First-principles data

According to LAK on r²SCAN geometries, an O atom (neighbours Ga at 1.89 Å (which has 3 O), Zn at 1.99 Å (4 O), Zn at 2.03 Å (5 O), Zn at 2.22 Å (4 O); 3.15 Å from the defect) at an O vacancy (charge +1; the missing O was bonded to 2 Ga and 1 Zn; nearest metals Zn at 1.4 Å, Ga at 2.1 Å, Ga at 2.5 Å, Ga at 2.7 Å and Ga at 3.3 Å) in amorphous Ga-Zn-O with Ga:Zn = 1:2 (remark: not checked against measurements; a learned potential made the glass; this form is never the stable one in HSE06) has an isotropic ¹⁷O hyperfine coupling of -55.1 MHz, a principal ¹⁷O hyperfine value (smallest in size) of -40.8 MHz, a principal ¹⁷O hyperfine value (middle in size) of -41.3 MHz and a principal ¹⁷O hyperfine value (largest in size) of -83.1 MHz. According to LAK on r²SCAN geometries, an O atom (neighbours Zn at 1.99 Å (which has 4 O), Zn at 2.01 Å (3 O), Zn at 2.02 Å (4 O), In at 2.19 Å (5 O); 2.57 Å from the defect) at an O vacancy with one H 3.3 Å away (charge 0; as H on metal; the missing O was bonded to 4 Zn; the metals nearest to the vacant site are In at 1.8 Å, Zn at 2.0 Å, Zn at 2.1 Å, In at 2.5 Å and Zn at 3.4 Å) in amorphous In-Zn-O with In:Zn = 1:5 (remark: not checked against measurements; a learned potential made the glass; it may ionize in a larger cell; this form is never the stable one in HSE06) has an isotropic ¹⁷O hyperfine coupling of -72.0 MHz, a principal ¹⁷O hyperfine value (smallest in size) of -61.5 MHz, a principal ¹⁷O hyperfine value (middle in size) of -61.7 MHz and a principal ¹⁷O hyperfine value (largest in size) of -92.9 MHz. At the LAK on r²SCAN geometries level, an O atom (neighbours In at 2.13 Å (which has 4 O), In at 2.14 Å (5 O), In at 2.19 Å (6 O), In at 2.23 Å (6 O); 3.53 Å from the defect) at an O vacancy holding one H (charge 0; as H on metal; the missing O was bonded to 2 In and 1 Zn; nearest metals In at 2.1 Å, In at 2.2 Å, Zn at 2.8 Å, In at 3.5 Å and Zn at 3.7 Å) in amorphous In-Zn oxide (In:Zn = 2:1) (remark: not checked against measurements; a learned potential made the glass; it may ionize in a larger cell; this form is never the stable one in HSE06) shows an isotropic ¹⁷O hyperfine coupling of -55.0 MHz, a principal ¹⁷O hyperfine value (smallest in size) of -44.5 MHz, a principal ¹⁷O hyperfine value (middle in size) of -44.9 MHz and a principal ¹⁷O hyperfine value (largest in size) of -75.6 MHz. According to r²SCAN, an O atom (neighbours Ga at 1.82 Å (which has 4 O), Zn at 1.99 Å (3 O), In at 2.11 Å (5 O); 3.1 Å from the defect) at an O vacancy with one H 2.5 Å away (charge 0; as H on metal; the missing O was bonded to 1 Ga and 2 Zn; the metals nearest to the vacant site are Ga at 1.7 Å, Zn at 1.8 Å, Zn at 2.2 Å, Ga at 3.5 Å and Zn at 3.6 Å) in amorphous InGaZnO4 with a low mass density of 5.24 g cm⁻³ (remark: not checked against measurements; a learned potential made the glass; this form is never the stable one in HSE06) has an isotropic ¹⁷O hyperfine coupling of -48.3 MHz, a principal ¹⁷O hyperfine value (smallest in size) of -39.1 MHz, a principal ¹⁷O hyperfine value (middle in size) of -39.1 MHz and a principal ¹⁷O hyperfine value (largest in size) of -66.7 MHz.